First-principles data

## O interstitial near the m-HfO2(001)/a-SiO2 interface, 0.3 Å into the monoclinic HfO2 from interface 2, bonded to 2 O at charge +2, bonded to 2 Hf + 1 Si at charge -2
HSE06 results
remark: one site in one model; shallow levels aren't counted; the defect moves or rebonds away from this site; its depth differs with its charge
stable charge with the Fermi level at the VBM of monoclinic HfO2: 2 e
stable charge with the Fermi level at the CBM of monoclinic HfO2: -2 e